Simulation summary

crystal  symmetry  system  method  remark  result  lab value
Ba2ZrGeO6  P4/mmm  -  rigid-ion Morse (force field)  -  bulk modulus 182 GPa  -
Cd3Pd  I4/mmm  -  rSCAN  -  volume 18.5 Å³ per atom  -
TaRu5Si4  P4/mmm  -0.75% biaxial strain parallel to (110)  r2SCAN+SOC  doubtful  energy relative to the unstrained cell 1.758 meV/atom  -
AlBN2  Pmc2_1  under biaxial strain of -3.6% in the (100) plane, other dimensions fixed  RS-DDH  -  computed smallest direct gap 6.648 eV  -
cadmium diarsenide  P-3m1  -  LDA+SOC  -  computed band gap 0.00 eV  CdAs2 (I4122): band gap = 1.0 eV (298 K)
SnCd4Se5  I-4  +2% biaxial strain in the (001) plane  DFT-HSE06  -  computed smallest direct gap 2.100 eV  -
Al4P2AsSb  Amm2  -1.5% biaxial strain in the (001) plane  PET-OMat-S+D3(BJ) (machine-learned potential)  -  energy relative to the unstrained cell 3.273 meV/atom; mean in-plane stress, positive in tension -1.566 GPa  -
Sr2NiCuAs2  P-6m2  -  DFT-HSE06  -  density of states within about 0.2 eV of the Fermi level 0.199 states/eV per atom; shear modulus (Hill average) 37.03 GPa; Young's modulus (Hill average) 93.63 GPa; elastic constant C11 132.6 GPa; elastic constant C12 63.41 GPa; elastic constant C13 29.66 GPa  -